Calculated properties

crystal; system; method; remark; shortest interfacial Si–Ni bond, adsorbate Si to surface Ni [Å]; shortest interfacial H–Ni bond, adsorbate H to surface Ni [Å]; length of the longest Si-H bond within the adsorbed species [Å]; adsorbate Si–Si bond length [Å]
SiH3SiH2 adsorbed on Ni-terminated δ-Ni2Si(100) (axes b < a < c) precovered with 22.9 Ni per nm²; simulation cell of 1.05 nm² in the surface plane; rev-vdW-DF2; "a pose with a barely broken bond is lower; an adsorbed state may be short-lived"; 2.24; 1.59; 1.82; 2.33